DFT results

PBEsol on r2SCAN geometries gives Ir on Ta's site in amorphous Ru50Ta50 (mean over sites) (remark: not checked against measurements; a learned potential made the glass; only 1 site gave a value; sites were chosen for an easy hop of the host's atom) a migration barrier into a neighboring Ta vacancy of 1.43 eV.
r2SCAN gives an O atom (bonded to 2 Ga and 1 Zn; 3.74 Å from the defect) at interstitial H (charge -1; as a hydroxyl; nearest metals Zn at 2.4 Å, Zn at 2.4 Å, Zn at 2.6 Å, Zn at 2.7 Å and Zn at 3.2 Å) in amorphous GaZnO_x (Ga/Zn = 1/1) (remark: such values missed their lab check; a learned potential made the glass; metals trap two of the electrons; includes a lasting rearrangement of the glass) an electric quadrupole coupling constant C_Q of the O-17 nucleus of 5.01 MHz and a quadrupolar asymmetry parameter η_Q of 0.21.
ωB97X-D3(BJ) gives gaseous YH(tBu)2 (name: bis(tert-butyl)hydridoyttrium) a Hirshfeld charge q(Y) of 0.61 e, a Hirshfeld charge of the lone H atom attached to the central Y atom of -0.28 e and a Hirshfeld charge on each tert-butyl ligand of -0.17 e.
RPBE//rev-vdW-DF2 predicts that adsorbed SiH3SiHSiH3 on Si-terminated NbSi2(10-12) carrying 6.5 pre-adsorbed Br per nm² (periodic surface cell of 1.53 square nanometres) (remark: the same calculation in rev-vdW-DF2 missed its lab check on clean surfaces; the surface itself rearranges; the layer rearranges into a higher form than its reference, and a lower one may exist; an adsorbed state may be short-lived) has a ΔE_form (ref. SiH4(g) and H2(g)) of 1.44 eV and a coverage-induced change in adsorption energy from the clean surface (positive if weaker) of 1.99 eV.
harmonic transition-state theory on rev-vdW-DF2 predicts that the reaction Ru(chd)(CO)3* → Ru(CO)3* + chd* on Al-terminated RuAl(100) precovered with 4.3 C2H5 per nm² (1.61 nm² cell, chd: 1,3-cyclohexadiene) (remark: this method missed its lab check on clean surfaces' barriers; may be too fast, as any rise to the separated fragments isn't counted) has a log10 of the rate constant of the forward reaction in s⁻¹ at 200 °C of 3.8, a log10 of the rate constant of the forward reaction in s⁻¹ at 300 °C of 5.3 and a log10 of the rate constant of the forward reaction in s⁻¹ at 400 °C of 6.4.
LAK on r2SCAN geometries predicts that an O atom (bonded to 3 In and 1 Zn at 2.03 to 2.20 Å) in amorphous indium gallium zinc oxide with an atomic ratio of In:Ga:Zn = 5:1:6 (non-defective cell, melt-quench realization 5) (remark: such values missed their lab check; a learned potential made the glass) has an electric quadrupole coupling constant C_Q of the O-17 nucleus of 1.71 MHz.
r2SCAN gives interstitial H near the interface of Al2O3 on Si(001) (6.3 Å into the amorphous Al2O3 from interface 1, the upper (001) face of Si against Al2O3, bonded to 1 O at charge +1, bonded to 2 Al at charge -1) (remark: one site in one model; one charge is only metastable; includes a wider rearrangement of the stack; not converged with the cell's size; its depth differs with its charge; the same calculation in HSE06 missed its lab check) a Fermi energy relative to the Si VBM at which charge states +1 and -1 are equally stable of 0.86 eV.
ωB97M-V//ωB97X-D3(BJ) predicts that the gas-phase protolysis In(CH3)3 + HN(CH3)2 → In(N(CH3)2)(CH3)2 + CH4 (remark: this method missed its lab check on activation energies) has a H(TS) − H(separated reactants) at 298 K on the singlet (S = 0) surface of 59.8 kJ mol⁻¹.
HSE06 gives Ba on Hf's site next to a vacancy of O in monoclinic HfO2 [P21/c] (charge -3, spin 1/2, on the O site with 3 Hf at a mean 2.08 Å, about C1 symmetry, nucleus: Hf with 6 O at 2.02 to 2.32 Å, 3.25 Å from the atom with the most spin) (remark: hardly checked against measurements for such a metal; the orbital term is left out, and may be large; the isotropic part lacks core polarization) a ¹⁷⁷Hf isotropic hyperfine parameter a_iso of 10.3 MHz and a ¹⁷⁷Hf anisotropic hyperfine parameter b (A∥ = a + 2b) of 4.20 MHz.
PBEsol on HSE06 geometries gives a Ge–B defect pair (GeSi–BSi) in β-N4Si3 (charge 0, spin 1/2, about Cs symmetry, nucleus: N with 1 B at 1.69 Å, 1 Si at 1.81 Å and 1 Ge at 1.89 Å, with the most spin) an a_iso(¹⁴N) of 17.3 MHz, a dipolar hyperfine coupling T of ¹⁴N (A∥ = A_iso + 2T) of 25.9 MHz, a ¹⁴N nuclear quadrupole coupling constant of 0.97 MHz and a spin-up minus spin-down electron count in the atom's Voronoi cell of 0.524 electrons.
HSE06 predicts that Ga on Ge's site next to Si on Ge's site in rutile GeO2 [P42/mnm] (charge +1, spin 1, about Cs symmetry, nucleus: Ga with 6 O at 1.87 to 2.10 Å, part of the defect, 2.1 Å from the atom with the most spin) (remark: the isotropic part lacks core polarization) has a smallest-magnitude principal value of the ⁶⁹Ga hyperfine tensor of -28.5 MHz, an intermediate-magnitude principal value of the ⁶⁹Ga hyperfine tensor of -29.6 MHz and a largest-magnitude principal value of the ⁶⁹Ga hyperfine tensor of -31.4 MHz.
r2SCAN+rVV10 predicts that the band of the wag of SiH2 bonded to Cl and O (one mode per cell) at the reacting site after the step O-SiMe3* + SiH2Cl2 → O-SiH2Cl* + SiMe3Cl (earlier: SiMe3(NMe2) binds at O-H and loses NMe2 as HNMe2) on α-cristobalite SiO2(101) with 4.9 single silanols per nm² (1.6 nm² cell) (remark: not checked against measurements; the product may have lower forms) has an I_IR per cell (E ⊥ surface) of 66 km/mol.